Calculated properties

La3Ni2Pt13 (P6/mmm)
functional: r²SCAN + SOC
anisotropy constant K: 0.086 MJ/m³
magneto-crystalline anisotropy energy E_MCA: 0.087 meV per magnetic atom

MgZn₁₁Ga (C2/m, monoclinic)
functional: r²SCAN
plasma frequency ωp: 6.50 eV
square root of the mean-square Fermi velocity: 10.0 ×10⁵ m/s
resistivity–mean free path product (ρλ): 12.3 ×10⁻¹⁶ Ω m²
ωp,min: 6.10 eV
ωp,max: 7.20 eV
product of bulk resistivity and mean free path (ρ0λ) along the optimal axis: 10.8 ×10⁻¹⁶ Ω m²

Ni₂Au₂In (P4/mbm, tetragonal)
functional: r²SCAN
calculated band gap: 0.00 eV

ScGeTe3 (P21/m)
functional: r²SCAN+rVV10
bare conduction-electron plasma energy Ep: 2.31 eV
minimum Drude plasma frequency over polarization directions: 1.07 eV
lowest plasmon energy: 16.69 eV
solar absorptivity of the opaque material: 63 %
VLT (10 nm film): 39 %
width of the photon-energy range with hyperbolic dispersion: 0.02 eV

tantalum ditelluride (R3̄m, rhombohedral)
functional: r²SCAN+rVV10
imaginary part of the interband dielectric function at 3 eV: 6.0
imaginary part of the interband dielectric function at 5 eV: 11

TaNbInC (P3̄m1, trigonal)
functional: r²SCAN
n(Ta 5d) per atom summed over filled states: 3.9
centroid of the occupied Ta 5d PDOS (EF = 0): -3.50 eV
n(Nb 4d) per atom summed over filled states: 4.1
centroid of the occupied Nb 4d PDOS (EF = 0): -3.18 eV
n(In 5s) per atom summed over filled states: 1.1
centroid of the occupied In 5s PDOS (EF = 0): -6.24 eV

RbLi6NbO6 (R-3m)
functional: HSE
calculated smallest direct gap: 5.54 eV
calculated electronic band gap Eg with SOC included: 5.32 eV

CsK₂ScI₆ (R3, rhombohedral)
functional: r²SCAN+rVV10
occupied I 5p band centre relative to the VBM: -0.95 eV

Sr3AgGa (Cmcm)
functional: r²SCAN+rVV10
N_4d(EF) of Sr in states/(eV·Sr atom): 0.63
N_4d(EF) of Ag in states/(eV·Ag atom): 0.060
N_4s(EF) of Ga in states/(eV·Ga atom): 0.017
N_4p(EF) of Ga in states/(eV·Ga atom): 1.07

ScTi2Nb (P4/mmm)
functional: r²SCAN
scandium electric field gradient (Vzz): -2.05 ×10²¹ V/m²
EFG asymmetry parameter η at the Sc site: 0.00
Sc NQCC (absolute value): 10.9 MHz
highest-frequency Sc NQR line: 2.33 MHz
titanium electric field gradient (Vzz): 1.35 ×10²¹ V/m²
EFG asymmetry parameter η at the Ti site: 0.00

MgNi₃In₂ (P6/mmm, hexagonal)
functional: r²SCAN
elastic stiffness constant C11: 164 GPa
elastic stiffness constant C12: 81.3 GPa
elastic stiffness constant C13: 62.4 GPa
elastic stiffness constant C33: 236 GPa
elastic stiffness constant C44: 43.4 GPa

CuCdCr₄Se₈ (F4̄3m, cubic)
functional: r²SCAN
net spin moment: 0.80 Bohr magnetons per atom

Ag₃RuF₇ (Cm, monoclinic)
functional: r²SCAN
formation energy per atom: -1.50 eV per atom

LuCmTe3 (Cmcm)
functional: r²SCAN+rVV10 shifted to the HSE06 gap
calculated offset of the absorption onset above the band gap: 0.83 eV
photon energy hν at the 10 per micron onset of direct absorption: 2.01 eV
direct-transition absorption coefficient α(589 nm): 11 per μm
ideal solar cell efficiency for a 0.5 μm thick absorber with direct absorption only: 8.8 %

Mg₂FeIrO₆ (R3, rhombohedral)
functional: r²SCAN+U
absolute value of the spin moment μS at the Fe site (SOC included): 3.85 μ_B
absolute value of the spin moment μS at the Ir site (SOC included): 0.64 μ_B
total spin magnetic moment with spin-orbit coupling: 3.18 μB per formula unit

ScPt₅ (Cmmm, orthorhombic)
functional: r²SCAN
N_3d(EF) of Sc in states/(eV·Sc atom): 0.18
N_5d(EF) of Pt in states/(eV·Pt atom): 1.01